Simulation summary

Crystal; Space group; Case; Functional; Remark; Quadrupole coupling eQVzz/h of ²⁷Al [MHz]; Net spin on the atom (in its Voronoi cell) [electrons]
alpha-Al2O3; R-3c; Ca on Al's site next to Si on Al's site, charge -1, spin 1/2, about C1 symmetry, nucleus: Al with 6 O at 1.83 to 2.02 Å, 3.43 Å from the atom with the most spin; DD-PBE0 on HSE06 geometries; this charge is never the stable one; 2.94; 0.007
wurtzite AlN; P6_3mc, No. 186; Pd-on-Al substitution, charge 0, spin 3/2, about C3v symmetry, nucleus: Al with 4 N at 1.88 to 1.89 Å, 3.11 Å from the atom with the most spin, mean of 3 alike; DD-PBE0 on HSE06 geometries; -; 2.19; 0.006